Computed values

* Co2 Ge3 Ni2 Si1 (#6): GGA-PBEsol shortest Co–neighbor distance in the first coordination shell 2.325 Å, longest Co bond length in the first coordination shell 2.843 Å
* Br1 I2 Pb1 Rb1 (#123), P = 3 GPa: GGA-PBEsol a-axis length 6.017 Å, c lattice constant 5.597 Å, density ρ 5.133 g/cm^3, average nearest-neighbor distance 3.145 Å, shortest Rb–neighbor distance in the first coordination shell 4.109 Å, longest Rb bond length in the first coordination shell 4.255 Å